{"compound": "a-InGaZnO4 model prepared by cooling at 3 K/ps", "system": "H atom (of a hydroxyl; nearest O at 0.987 and 2.00 Å; its O has Zn at 2.01 Å (which has 4 O), In at 2.28 Å (6 O), In at 2.30 Å (5 O)) at interstitial H (charge +1; as a hydroxyl; nearest metals Zn at 2.4 Å, In at 2.6 Å, In at 2.7 Å, Zn at 2.9 Å and Zn at 3.0 Å)", "method": "DFT-r2SCAN", "remark": "such values missed their lab check, which had only other elements; a learned potential made the glass", "C_Q(²H) [MHz]": 0.235, "ηQ": 0.04}